First-principles data

r²SCAN+D3(BJ)-ATM predicts that a (11-20) slab of rhombohedral BeZn3S2Se2 (R3m) (film 7.6 angstroms in thickness) has a surface energy σ of 0.58 J/m².
MACE-MPA-0 (machine-learned potential) gives a (010) slab of monoclinic AgCuAl (P2_1/m) (film 8.8 angstroms in thickness) a surface energy σ of 0.84 J/m².
DFT (r2SCAN) predicts that a (100) slab of tetragonal Sn2HgBi2 (P4/mbm) (film 12.9 angstroms in thickness) has a surface energy σ of 0.24 J/m².
hybrid DFT (HSE06) predicts that a (110) slab of cubic MoCr (Pm-3m) (film 8.4 angstroms in thickness) (remark: doubtful: it includes the strain energy of another functional's geometry) has a surface energy σ of 3.53 J/m².